First-principles data

Crystal & Symmetry & System & Theory & Remark & Result & measured \\
\hline
rhombohedral Ir1 S6 Sr4 & R-3c, no. 167 & - & MACE-MPA-0 (machine-learned potential) & - & V/N 24.6 Å³ per atom & - \\
Al1 Na1 P2 Se6 & - & As_{P} defect in a sheet, As doping level: 12.5% & r2SCAN & - & calculated largest E_g near the Fermi energy 2.417 eV; calculated energy gap between occupied and unoccupied states 2.417 eV & - \\
TaIrRh & P63/mmc & - & N12 & - & DOS within ~0.4 eV of E_F 0.665 states/eV per atom & - \\
monoclinic Ag2 Hg1 S1 Se1 Sn1 Te2 & Cm, no. 8 & - & PET-OMAD-S (machine-learned potential) & - & Ag₂HgSnSe₂Te₂–Ag₂HgSnS₂Te₂ mixing energy (Fmm2 endmembers as reference) -1.161 meV per atom & - \\
tetragonal Cl4 Cs2 F2 Mn1 & I4/mmm, no. 139 & neutral v_{F} defect, periodic cell with 36 atoms & HSE06 & - & calculated largest E_g near the Fermi energy 1.868 eV; calculated energy gap between occupied and unoccupied states 1.868 eV; M_tot per cell 13 μ_B; maximum spin magnetic moment on a single atom 3.567 μ_B & - \\
MnNi6Sb & P-6m2 & Ag substituting for Ni (site 2 of 2), 1 in 18 & PBEsol & not the ground state & DOS within ~0.4 eV of E_F 1.018 states/eV per atom; DOS spin polarization near E_F 4.38 %; M_tot per cell 13.82 μ_B; maximum spin magnetic moment on a single atom 3.458 μ_B & - \\
trigonal C1 I2 Y2 & P-3m1, no. 164 & free-standing 2D crystal, 3L & HSE12s+SOC & - & EA 4.51 eV & - \\
cubic Ge1 Mg2 O4 & Fd-3m, no. 227 & - & r2SCAN & - & Voigt–Reuss–Hill shear modulus 109.8 GPa; VRH-averaged elastic modulus E 274.3 GPa; C11 302.2 GPa; C12 122.0 GPa; C44 125.4 GPa; ν_VRH 0.249 & shear modulus = 110 GPa (spinel, single crystal, 298 K), C11 = 300 GPa (spinel, single crystal, 298 K), C12 = 118 GPa (spinel, single crystal, 298 K), C44 = 126 GPa (spinel, single crystal, 298 K) \\
rhombohedral Ge1 Hf2 Sb1 & R3m, no. 160 & Bi_{Sb} defect, sublattice concentration 1/13 & TM & - & DOS within ~0.4 eV of E_F 0.508 states/eV per atom & - \\
rhombohedral Al1 Au1 Sr2 & R3m, no. 160 & - & PBEsol & doubtful & Fermi velocity averaged over the Fermi surface 3.427 10⁵ m/s & - \\
triclinic Ba2 Sn1 Te3 & P-1, no. 2 & P_{Te} defect (5-fold site), sublattice concentration 1/18 & PBEsol & - & M_tot per cell 1 μ_B; maximum spin magnetic moment on a single atom 0.144 μ_B & - \\
PuOCl & P4/nmm & (100) surface, 7.9 Å film & r2SCAN & - & ionization energy 3.08 eV & - \\